crystal; space group; functional; remark; energy of mixing ΔE_mix (reference states: Zn6SSe2Te3 and Mg6SSe2Te3, both in space group Pm) [meV per atom]
Mg5ZnSSe2Te3; Pm; PBEsol+D3(BJ); doubtful: it includes the strain energy of another functional's geometry; 19.34